Calculated properties

AgPb4O4Cl (space group P4/n) / rev-vdW-DF2 / calculated lowest direct band-gap energy E_dir: 2.486 eV